Calculated properties

Compound & Case & Theory & Remark & Total energy minus that of the bulk rutile (P42/mnm) phase [meV per cation] & Relative energy of the corresponding bulk phase (bulk rutile, P42/mnm, taken as zero) [meV per cation] \\
\hline
substrate-free ultrathin film of anatase-type TiO$_2$ (parent space group I41/amd, (101) orientation, 5 cation layers) & bare & LDA on r²SCAN+rVV10 geometries & not checked against measurements; these methods wrongly put other TiO2 phases below rutile & 155.5 & -35.8 \\